- tetragonal Ag5Se4 (space group #87), (001) face, slab thickness = 8.6 Å: r2SCAN (remark: doubtful) density of states N(E) averaged over approximately EF ± 0.2 eV 0.356 states/eV per atom